First-principles data

With r2SCAN+rVV10, we obtain for Mg/Ta co-substituted wurtzite AlN with cation-site fractions of 16.7% Mg and 8.33% Ta ((0001) film at 0% biaxial strain, one quasi-random Al36Mg8Ta4N48 cell, single domain) a frozen-ion piezoelectric constant e33 of -0.45 C m⁻², an internal-strain contribution to the piezoelectric constant e33 of 2.27 C m⁻² and a C33 at fixed internal atomic coordinates of 426 GPa. With r2SCAN+rVV10, we obtain for wurtzite AlN with Ti on 4.17% of the cation sites and C on 4.17% of the anion sites (stress-free, one quasi-random Al46Ti2C2N46 cell, single domain) a frozen-ion piezoelectric constant e33 of -0.50 C m⁻², an internal-strain contribution to the piezoelectric constant e33 of 2.06 C m⁻² and a C33 at fixed internal atomic coordinates of 459 GPa. With r2SCAN+rVV10, we obtain for N-doped Pca2₁ HfO₂ with N substituting on 3.12% of the anion sublattice and compensating O vacancies on 1.56% of O sites ((111) film at 0% biaxial strain, Hf32O61N2 cell, single domain, axis 1 the long one and 3 along the polarization as counted from fluorite) a frozen-ion piezoelectric constant e33 of 0.59 C m⁻², an internal-strain contribution to the piezoelectric constant e33 of -1.72 C m⁻² and a C33 at fixed internal atomic coordinates of 455 GPa. With r2SCAN+rVV10, we obtain for wurtzite Al0.67Sc0.33N with Hf on 4.17% of the cation sites and C on 4.17% of the anion sites (stress-free, one quasi-random Al30Sc16Hf2C2N46 cell, single domain) a frozen-ion piezoelectric constant e33 of -0.47 C m⁻², an internal-strain contribution to the piezoelectric constant e33 of 3.33 C m⁻² and a C33 at fixed internal atomic coordinates of 356 GPa. Calculations on Li/Al co-substituted wurtzite ZnO with cation-site fractions of 4.17% Li and 4.17% Al (stress-free, one quasi-random Zn44Li2Al2O48 cell, single domain) with r2SCAN+rVV10 yield a frozen-ion piezoelectric constant e33 of -0.65 C m⁻², an internal-strain contribution to the piezoelectric constant e33 of 1.95 C m⁻² and a C33 at fixed internal atomic coordinates of 314 GPa. With r2SCAN+rVV10, we obtain for polar orthorhombic Hf₀.₂₅Zr₀.₇₅O₂ (space group 29) with a cation-site Ce fraction of 3.12% (stress-free, one quasi-random Zr24Hf7CeO64 cell, single domain, axis 1 the long one and 3 along the polarization as counted from fluorite) a frozen-ion piezoelectric constant e33 of 0.65 C m⁻², an internal-strain contribution to the piezoelectric constant e33 of -2.33 C m⁻² and a C33 at fixed internal atomic coordinates of 426 GPa. Calculations on polar orthorhombic (Pca21) HfO2 with Gd on 12.5% of the cation sites, Si on 6.25% of the cation sites and compensating vacancies on 3.12% of the O sites (stress-free, one quasi-random Hf26Gd4Si2O62 cell, single domain, axis 1 the long one and 3 along the polarization as counted from fluorite) with r2SCAN+rVV10 (remark: the polar phase is strongly distorted; functionals disagree widely) yield a frozen-ion piezoelectric constant e33 of 0.41 C m⁻² and an internal-strain contribution to the piezoelectric constant e33 of -5.26 C m⁻². Calculations on Mg/Zr co-substituted wurtzite AlN with cation-site fractions of 16.7% Mg and 16.7% Zr ((0001) film at -1% biaxial strain, one quasi-random Al32Mg8Zr8N48 cell, single domain) with r2SCAN+rVV10 yield a frozen-ion piezoelectric constant e33 of -0.54 C m⁻², an internal-strain contribution to the piezoelectric constant e33 of 2.61 C m⁻² and a C33 at fixed internal atomic coordinates of 404 GPa. Calculations on polar o-Hf₀.₅Zr₀.₅O₂ with 6.25% of the cations replaced by Co and 3.12% of the O sites left vacant as compensation (stress-free, one quasi-random Hf15Zr15Co2O62 cell, single domain, axis 1 the long one and 3 along the polarization as counted from fluorite) with r2SCAN+rVV10 yield a frozen-ion piezoelectric constant e33 of 0.55 C m⁻², an internal-strain contribution to the piezoelectric constant e33 of -1.45 C m⁻² and a C33 at fixed internal atomic coordinates of 436 GPa. With r2SCAN+rVV10, we obtain for Be/Sn co-substituted wurtzite AlN with cation-site fractions of 25% Be and 25% Sn (stress-free, one quasi-random Al24Be12Sn12N48 cell, single domain) a frozen-ion piezoelectric constant e33 of -0.50 C m⁻², an internal-strain contribution to the piezoelectric constant e33 of 2.13 C m⁻² and a C33 at fixed internal atomic coordinates of 449 GPa. With r2SCAN+rVV10, we obtain for Zn/Ti co-substituted wurtzite GaN with cation-site fractions of 25% Zn and 25% Ti (stress-free, one quasi-random Ga24Zn12Ti12N48 cell, single domain) a frozen-ion piezoelectric constant e33 of -1.09 C m⁻², an internal-strain contribution to the piezoelectric constant e33 of 2.14 C m⁻² and a C33 at fixed internal atomic coordinates of 397 GPa. Calculations on polar o-ZrO₂ with 6.25% of the cations replaced by Gd and 1.56% of the O sites left vacant as compensation ((001) film at +3% biaxial strain, one quasi-random Zr30Gd2O63 cell, single domain, axis 1 the long one and 3 along the polarization as counted from fluorite) with r2SCAN+rVV10 yield a frozen-ion piezoelectric constant e33 of 0.53 C m⁻², an internal-strain contribution to the piezoelectric constant e33 of -2.75 C m⁻² and a C33 at fixed internal atomic coordinates of 388 GPa. With r2SCAN+rVV10, we obtain for Mg/Ti co-substituted wurtzite AlN with cation-site fractions of 16.7% Mg and 16.7% Ti (stress-free, one quasi-random Al32Mg8Ti8N48 cell, single domain) a frozen-ion piezoelectric constant e33 of -0.55 C m⁻², an internal-strain contribution to the piezoelectric constant e33 of 2.45 C m⁻² and a C33 at fixed internal atomic coordinates of 399 GPa. With r2SCAN+rVV10, we obtain for Ta-doped polar orthorhombic (Pca2_1) HfO₂ with Ta on 12.5% of the cation sites and compensating vacancies on 3.12% of the cation sites (stress-free, one quasi-random Hf27Ta4O64 cell, single domain, axis 1 the long one and 3 along the polarization as counted from fluorite) a frozen-ion piezoelectric constant e33 of 0.61 C m⁻², an internal-strain contribution to the piezoelectric constant e33 of -2.18 C m⁻² and a C33 at fixed internal atomic coordinates of 453 GPa. With r2SCAN+rVV10, we obtain for P-doped wurtzite Al₀.₇₅Sc₀.₂₅N (4.17% anion substitution) (stress-free, one quasi-random Al36Sc12P2N46 cell, single domain) a frozen-ion piezoelectric constant e33 of -0.49 C m⁻², an internal-strain contribution to the piezoelectric constant e33 of 2.51 C m⁻² and a C33 at fixed internal atomic coordinates of 387 GPa. With r2SCAN+rVV10, we obtain for wurtzite AlN with Si on 2.08% of the cation sites and C on 2.08% of the anion sites (stress-free, one quasi-random Al47SiCN47 cell, single domain) a frozen-ion piezoelectric constant e33 of -0.44 C m⁻², an internal-strain contribution to the piezoelectric constant e33 of 1.94 C m⁻² and a C33 at fixed internal atomic coordinates of 475 GPa. With r2SCAN+rVV10, we obtain for ZrO₂ (polar orthorhombic, No. 29) doped with Gd and Nb on 6.25% and 6.25% of the cation sites respectively (stress-free, one quasi-random Zr28Gd2Nb2O64 cell, single domain, axis 1 the long one and 3 along the polarization as counted from fluorite) a frozen-ion piezoelectric constant e33 of 0.66 C m⁻², an internal-strain contribution to the piezoelectric constant e33 of -2.48 C m⁻² and a C33 at fixed internal atomic coordinates of 419 GPa. Calculations on wurtzite Zn0.67Mg0.33O with Se on 2.08% of the anion sites (stress-free, one quasi-random Zn32Mg16O47Se cell, single domain) with r2SCAN+rVV10 yield a frozen-ion piezoelectric constant e33 of -0.48 C m⁻², an internal-strain contribution to the piezoelectric constant e33 of 1.96 C m⁻² and a C33 at fixed internal atomic coordinates of 289 GPa. With r2SCAN+rVV10, we obtain for polar orthorhombic (Pca21) ZrO2 with Y on 6.25% of the cation sites and compensating vacancies on 1.56% of the O sites ((111) film at 0% biaxial strain, one quasi-random Zr30Y2O63 cell, single domain, axis 1 the long one and 3 along the polarization as counted from fluorite) a frozen-ion piezoelectric constant e33 of 0.61 C m⁻², an internal-strain contribution to the piezoelectric constant e33 of -2.05 C m⁻² and a C33 at fixed internal atomic coordinates of 416 GPa. With r2SCAN+rVV10, we obtain for Ga-doped wurtzite Al₀.₆₇Sc₀.₃₃N with Ga on 50% of cation sites (stress-free, one quasi-random Ga24Sc16Al8N48 cell, single domain) a frozen-ion piezoelectric constant e33 of -0.79 C m⁻², an internal-strain contribution to the piezoelectric constant e33 of 2.68 C m⁻² and a C33 at fixed internal atomic coordinates of 362 GPa. Calculations on polar o-Hf₀.₅Zr₀.₅O₂ with 3.12% of the cations replaced by Ba and 1.56% of the O sites left vacant as compensation (stress-free, one quasi-random Zr16Hf15BaO63 cell, single domain, axis 1 the long one and 3 along the polarization as counted from fluorite) with r2SCAN+rVV10 yield a frozen-ion piezoelectric constant e33 of 0.60 C m⁻², an internal-strain contribution to the piezoelectric constant e33 of -2.11 C m⁻² and a C33 at fixed internal atomic coordinates of 422 GPa. Calculations on polar orthorhombic (Pca21) HfO2 with Ca on 3.12% of the cation sites and compensating vacancies on 1.56% of the O sites ((111) film at -2% biaxial strain, one quasi-random Hf31CaO63 cell, single domain, axis 1 the long one and 3 along the polarization as counted from fluorite) with r2SCAN+rVV10 yield a frozen-ion piezoelectric constant e33 of 0.58 C m⁻², an internal-strain contribution to the piezoelectric constant e33 of -2.27 C m⁻² and a C33 at fixed internal atomic coordinates of 467 GPa. With r2SCAN+rVV10, we obtain for Lu-doped wurtzite AlN with Lu on 16.7% of cation sites ((0001) film at +2% biaxial strain, one quasi-random Al40Lu8N48 cell, single domain) a frozen-ion piezoelectric constant e33 of -0.35 C m⁻², an internal-strain contribution to the piezoelectric constant e33 of 2.68 C m⁻² and a C33 at fixed internal atomic coordinates of 387 GPa. With r2SCAN+rVV10, we obtain for Mg/Ge co-substituted wurtzite GaN with cation-site fractions of 8.33% Mg and 8.33% Ge (stress-free, one quasi-random Ga40Mg4Ge4N48 cell, single domain) a frozen-ion piezoelectric constant e33 of -0.80 C m⁻², an internal-strain contribution to the piezoelectric constant e33 of 1.62 C m⁻² and a C33 at fixed internal atomic coordinates of 450 GPa.